First-principles data

1. C12H14I2N2Zn (C2/c): r2SCAN+rVV10 formation energy -0.1 eV per atom
2. orthorhombic ordered Ba0.5Sr0.5Zn5 (Pmmm, No. 47): DFT (r2SCAN) interband imaginary permittivity ε″ at 3 eV 11, interband imaginary permittivity ε″ at 5 eV 4.0